Computed values

r2SCAN+rVV10 gives one H2 molecule in bond-switch-generated a-SiO$_2$ of normal density (most stable site in a single supercell, center 3.06 Å from the nearest unperturbed host atom, shortest guest–host distance d(H–O) = 2.77 Å) (remark: not checked against measurements; the glass is a bond-switching model) an insertion energy (from the gas phase, negative when bound) of -0.13 eV and a ZPE term in the dissolution energy of 0.05 eV. r2SCAN meta-GGA predicts that a palladium dopant on an aluminum site in intermetallic CuAl$_2$ (I4/mcm) (remark: not checked against measurements) has a defect formation energy of dissolved Pd, chemical potentials fixed by bulk Pd and bulk Al of -0.62 eV. RPBE on r2SCAN geometries gives magnesium in an interstitial position in nickel silicide NiSi (Pnma) (remark: not checked against measurements; it pushes an atom of Ni off its site) a solution energy of Mg relative to bulk Mg of 2.76 eV. RPBE on rescaled r2SCAN geometries gives Cl trapped at a vacancy of Rh in RhAl (Pm-3m) (Cl next to 8 Al and 5 Rh, including the vacancy's formation, Cl taken from Cl2 gas, removed Rh referred to the pure element) (remark: not checked against measurements) a heat of solution without zero-point correction of 4.61 eV and an E$_{sol}$ incl. r2SCAN ZPE of 4.62 eV. r2SCAN meta-GGA predicts that an additional aluminum atom in the amorphous MgAl$_2$O$_4$ matrix (charge state +1, E$_F$ at midgap, averaged over the lowest-energy site of each cell) (remark: not checked against measurements; a learned potential made the glass) has a solution energy referenced to bulk Al of 0.82 eV and an E$_{sol}$ vs. isolated Al atom of -2.77 eV. RPBE on rescaled r2SCAN geometries gives sulfur trapped by the aluminum vacancy in intermetallic Al$_3$Sc (Pm$\bar{3}$m) (S coordination: 8 Al + 4 Sc, incl. E$_f$(V_Al) vs. elemental Al, S source: H$_2$S, H$_2$ released) (remark: not checked against measurements) a heat of solution without zero-point correction of 1.01 eV and an E$_{sol}$ incl. r2SCAN ZPE of 0.91 eV. r2SCAN meta-GGA gives a molybdenum dopant on a titanium site in intermetallic TiAl$_3$ (I4/mmm) (chemical-potential range limited by precipitation of the pure elements or by vacancies forming spontaneously, without other compounds as competing phases) (remark: not checked against measurements) an E$_{sol}$(Mo), Ti-rich, μ_Mo = E$_{bulk}$(Mo) of 0.12 eV and an E$_{sol}$(Mo), Al-rich, μ_Mo = E$_{bulk}$(Mo) of -1.62 eV. r2SCAN meta-GGA gives phosphorus in an interstitial position in titanium silicide TiSi$_2$ (Fddd) (most stable site, P takes a site of Si and pushes that atom out, P next to 4 Si and 4 Ti, host Si displaced off the lattice sites, P taken from PH3 with release of H2) (remark: not checked against measurements; a lower, broken-up form of the interstitial isn't counted) a heat of solution without zero-point correction of 2.22 eV and an E$_{sol}$ (with ZPE) of 2.03 eV. PBE0-D3(BJ) on r2SCAN+rVV10 geometries gives one HF molecule in amorphous SiOCN (hydrogen content 11 at.%, cell composition Si$_{40}$O$_{40}$N$_{18}$C$_{10}$H$_{14}$) (most stable site in a single supercell, center 1.83 Å from the nearest unperturbed host atom, shortest guest–host distance d(H–N) = 1.45 Å) (remark: not checked against measurements; the glass is a bond-switching model; for the intact gas, which may also react with the glass) an insertion energy (from the gas phase, negative when bound) of -0.78 eV. r2SCAN+rVV10 on r2SCAN geometries predicts that interstitial Ge in a-SiN:H with 20 at.% H (charge state 0, averaged over the lowest-energy site in each cell) (remark: not checked against measurements; the glass is a bond-switching model; the guest binds to a flaw of the glass in some cells) has a solution energy referenced to bulk Ge of 1.24 eV and an E$_{sol}$ vs. isolated Ge atom of -2.82 eV. r2SCAN on r2SCAN+rVV10 geometries gives one Ne atom in fluorosilicate glass (SiOF) with 7% F (modelled as Si36F8O68) (at one cell's lowest site, centred 3.19 Å from the nearest atom of the undisturbed glass, closest contact Ne to O 3.19 Å) (remark: not checked against measurements; the glass is a bond-switching model) an insertion energy (from the gas phase, negative when bound) of -0.07 eV. r2SCAN+rVV10 on rescaled r2SCAN geometries predicts that O bound to a monovacancy in Ta (Im$\bar{3}$m) (O coordinated by 5 Ta, vacancy formation energy included, O referenced to gas-phase O$_2$) (remark: not checked against measurements) has a heat of solution without zero-point correction of -2.00 eV and an E$_{sol}$ incl. r2SCAN ZPE of -1.97 eV.